First-principles data

TiPdAu₂ [Pmmn, #59] by r2SCAN -> density of states N(E) averaged over approximately EF ± 0.2 eV 0.592 states/eV per atom
Pd₃Si [Pm3̄m, #221] by HISS -> density of states N(E) averaged over approximately EF ± 0.2 eV 0.231 states/eV per atom, mean carrier speed at the Fermi energy 3.436 10⁵ m/s, G_VRH 71.46 GPa, Young's modulus (Voigt–Reuss–Hill average) 191.4 GPa, single-crystal elastic constant C11 270.3 GPa, single-crystal elastic constant C12 161.8 GPa
PdCuSc₂ [Fm3̄m, #225] by r2SCAN -> density of states N(E) averaged over approximately EF ± 0.2 eV 0.664 states/eV per atom, mean carrier speed at the Fermi energy 5.548 10⁵ m/s, G_VRH 39.43 GPa, Young's modulus (Voigt–Reuss–Hill average) 105.3 GPa, single-crystal elastic constant C11 150.6 GPa, single-crystal elastic constant C12 84.86 GPa
NbWMo [P3m1, #156] by rev-vdW-DF2 -> density of states N(E) averaged over approximately EF ± 0.2 eV 0.504 states/eV per atom, mean carrier speed at the Fermi energy 7.616 10⁵ m/s
TaPt₂Al [P4/mmm, #123] by r2SCAN+rVV10 -> density of states N(E) averaged over approximately EF ± 0.2 eV 0.605 states/eV per atom, mean carrier speed at the Fermi energy 4.834 10⁵ m/s
Cd2Zn [C2/m], on the lattice of Au2Zn by mTASK -> density of states N(E) averaged over approximately EF ± 0.2 eV 0.255 states/eV per atom, mean carrier speed at the Fermi energy 14.93 10⁵ m/s
PbSi₂CGe₂ [P3m1, #156], ε_biax = +3% in the (112̄0) plane by PBEsol -> density of states N(E) averaged over approximately EF ± 0.2 eV 0.092 states/eV per atom, strain energy per atom 18.96 meV per atom, average in-plane stress (σxx + σyy)/2 (tensile > 0) 4.727 GPa
WIr [Cmmm] by MS0 -> density of states N(E) averaged over approximately EF ± 0.2 eV 0.677 states/eV per atom, mean carrier speed at the Fermi energy 4.621 10⁵ m/s
PtTe₂ [P3̄m1, #164] by LDA -> density of states N(E) averaged over approximately EF ± 0.2 eV 0.446 states/eV per atom
CaAgZn₂ [R3̄m, #166] by r2SCAN -> density of states N(E) averaged over approximately EF ± 0.2 eV 0.429 states/eV per atom, mean carrier speed at the Fermi energy 8.136 10⁵ m/s, direction-averaged Drude plasma frequency 6.453 eV, in-plane Drude plasma frequency 7.147 eV, Drude plasma frequency for light polarized along c 4.774 eV, direction-averaged resistivity scaling figure of merit (ρ0λ) 11.36 10⁻¹⁶ Ω m²
NbNi₂ [Cmcm, #63] by LDA -> density of states N(E) averaged over approximately EF ± 0.2 eV 0.727 states/eV per atom
HfNb₃CN₃ [P3m1, #156] by WC -> density of states N(E) averaged over approximately EF ± 0.2 eV 0.414 states/eV per atom
LaCu₂Ga₃ [P6/mmm, #191], ε_biax = +1.6% in the (101̄0) plane by AM05 -> density of states N(E) averaged over approximately EF ± 0.2 eV 0.292 states/eV per atom, strain energy per atom 5.059 meV per atom, average in-plane stress (σxx + σyy)/2 (tensile > 0) 2.915 GPa
V₂Pt [Fmmm, #69], keeping the V₂Ni lattice by HSE06 -> density of states N(E) averaged over approximately EF ± 0.2 eV 0.663 states/eV per atom, mean carrier speed at the Fermi energy 4.928 10⁵ m/s
CoPdCu₂N [P4/mmm, #123] by r2SCAN (remark: doubtful: the run may have ended in a false, metastable or unconverged electronic or spin state) -> density of states N(E) averaged over approximately EF ± 0.2 eV 0.337 states/eV per atom, spin polarization around the Fermi energy -61.48 %, largest local magnetic moment (spin contribution) 1.646 μB
WMoN [P4/nmm, #129], keeping the VMoN lattice by HSE06 -> density of states N(E) averaged over approximately EF ± 0.2 eV 0.297 states/eV per atom